First-principles data

At the HSE06 level, As incorporated on the O sublattice in alpha-Ga₂O₃ shows a nearest-neighbor As-O distance (charge state +3) of 1.79 Å, an As displacement from the ideal lattice site, charge state +3 of 1.29 Å, a nearest-neighbor As-O distance (charge state +1) of 1.89 Å, an As displacement from the ideal lattice site, charge state +1 of 0.77 Å, a nearest-neighbor As-Ga distance (charge state -1) of 2.20 Å and an As displacement from the ideal lattice site, charge state -1 of 0.09 Å. According to HSE06, As incorporated on the Hf sublattice in Hf1 O2 [Pca2₁, #29] has a nearest-neighbor As-O distance (charge state +1) of 1.79 Å, an As displacement from the ideal lattice site, charge state +1 of 0.28 Å, a nearest-neighbor As-O distance (charge state -1) of 1.83 Å and an As displacement from the ideal lattice site, charge state -1 of 0.38 Å. At the DD-RSH-CAM level, As incorporated on the Hf sublattice in ordered Hf₀.₅Zr₀.₅O₂ [Cmmm, #65] shows a nearest-neighbor As-O distance (charge state +1) of 1.87 Å, an As displacement from the ideal lattice site, charge state +1 of 0.00 Å, a nearest-neighbor As-O distance (charge state -1) of 1.84 Å and an As displacement from the ideal lattice site, charge state -1 of 0.39 Å.